We ran r2SCAN+rVV10 on a single tungsten adatom on Ru(0001) whose surface layer is a quarter Mo (remark: the added element's arrangement is assumed) and found that its distance to the closest Ru atom at the energetically most favorable site is 2.33 angstrom, its vertical adatom height in the most favourable adsorption site, referenced to the clean surface's outermost atom is 1.73 angstrom, its net atomic charge from Bader analysis at the most stable site is 0.47 e and its adatom spin moment magnitude (Hirshfeld) at the preferred adsorption site is 0.00 μB.